HSE06 run on normal Si–Si bond in the vicinity of the Si(001)-SiO2 interface (model no. 2), 0.7 Å into the Si from interface 1, at a site bonded to 1 O + 3 Si, Fermi level at the VBM of Si (remark: one site in one model; not checked against measurements) finished: E_f(q = 0) relative to the neutral as-built site = 0.00 eV
HISS run on near-interface regular Si-Si bond in Si4O5N2 on Si(001), 0.1 Å into the amorphous Si4O5N2 from interface 2, at a site bonded to 1 N + 3 Si, Fermi level at the VBM of Si (remark: one site in one model; a lower state of another sort isn't counted; not checked against measurements) finished: E_f(q = 0) relative to the neutral as-built site = 0.00 eV